Calculated properties

Within r2SCAN+rVV10, C24H34CoN2O10 in P-1, #2 is found to have an elastic modulus c24 of 8.3 GPa, an elastic modulus c25 of 7.5 GPa, an elastic modulus c26 of 7.4 GPa, an elastic modulus c34 of 15.3 GPa, an elastic modulus c35 of 13.7 GPa and an elastic modulus c36 of 9.0 GPa. Within DFT (r2SCAN), HfTa2Ga4 in I4/mmm, #139 is found to have an elastic modulus c11 of 252 GPa, an elastic modulus c12 of 129 GPa, an elastic modulus c13 of 84.5 GPa, an elastic modulus c33 of 293 GPa, an elastic modulus c44 of 72.9 GPa and an elastic modulus c66 of 146 GPa.